formula, space group, case, theory, result
triclinic F23Hg6Na3Sn4, "P1, No. 1", "gap: G0W0, wavelength: 589, thickness: 500", G0W0@r2SCAN, calculated band gap by G0W0 to which the spectrum is moved 4.48 eV
cubic As3La4, "I-43d, No. 220", -, "PBEsol, at 300 K with vibrations", volume at 300 K with vibrations by PBEsol 27.04 Å³ per atom
orthorhombic AlSiTi, "Cmcm, No. 63", -, r2SCAN meta-GGA, volume 14.8 Å³ per atom
hexagonal BaBiK, "P6_3/mmc, No. 194", -, r2SCAN+rVV10, density 5.34 g/cm³; cohesive energy 2.84 eV/atom
hexagonal GaLaNi4, "P-6m2, No. 187", pair: Ga Ni, "a learned potential, in random cells that it relaxed and DFT didn't", "ordering energy by a learned potential, in cells that it relaxed and DFT didn't 15 meV per atom"
trigonal CaO8Re2, "P-3m1, No. 164", -, HSE06 hybrid DFT, calculated least direct gap 5.79 eV
Ba4Hf3PoO12, I4/m, -, r2SCAN meta-GGA, volume 15.1 Å³ per atom
monoclinic F6Hg3Si, "P2/m, No. 10", -, "an independent-particle absorption spectrum (r2SCAN, shifted to HSE06's gap)", electronic permittivity by independent particles 4.99; calculated height of the onset of absorption above the band gap 0.46 eV
trigonal C2Cs3Pt, "P-31m, No. 162", -, DFT (PBEsol), volume 36.0 Å³ per atom
triclinic Br4Ga2I3K, "P1, No. 1", -, r2SCAN+rVV10, calculated band gap 3.43 eV
monoclinic AuRhS2, "C2/m, No. 12", -, r2SCAN meta-GGA, energy of formation -0.42 eV per atom
RbMgSbCl6, F-43m, -, r2SCAN+rVV10, calculated least direct gap 3.22 eV
orthorhombic Br2ClCs, "Pmma, No. 51", -, r2SCAN+rVV10, calculated band gap 2.32 eV
hexagonal CCuNSe, "P6_3mc, No. 186", -, r2SCAN meta-GGA, static permittivity 5.4
tetragonal F8ThZr, "P-4, No. 81", -, r2SCAN meta-GGA, energy above competing phases 31 meV/atom
triclinic ordered BaSe0.5S1.5, "P1, No. 1", -, r2SCAN+rVV10, net moment 0.00 μB per atom